First-principles data

* AlPS$_4$ in I222, temperature: 600 K: r²SCAN+rVV10 percentage ratio of third-order to harmonic forces under classical thermal sampling 21, percent of heat-carrying phonon scattering due to four-phonon processes 37, Wigner coherence term as a percentage of total κ$_L$ 7
* Na$_2$BaSi$_2$O$_6$ in P2$_1$, CB electrons: r²SCAN + SOC S (300 K, doping 1e+18 cm⁻³) -394 μV K⁻¹, S (300 K, doping 1e+19 cm⁻³) -204 μV K⁻¹, S (300 K, doping 1e+20 cm⁻³) -64 μV K⁻¹
* CaGa$_2$P$_2$ in P6$_3$/mmc, hole carriers: r²SCAN + SOC (remark: The undoped crystal's own electrons and holes change the coefficient by 10 μV/K or more up to 10¹⁸ per cm³ at 600 K and up to 10¹⁹ at 900 K, and the second set's often at heavier doping and lower temperature too. Those values hang on the gap, and on giving electrons and holes the same relaxation time. r2SCAN usually makes a gap too narrow. HSE06 gives these bands a gap of 0.76 eV) S (600 K, doping 1e+18 cm⁻³) 297 μV K⁻¹, S (600 K, doping 1e+19 cm⁻³) 210 μV K⁻¹, S (600 K, doping 1e+20 cm⁻³) 73 μV K⁻¹
* PaCl$_5$ in C2/c: r²SCAN+rVV10 isochoric specific heat capacity (298 K) 0.343 J/g·K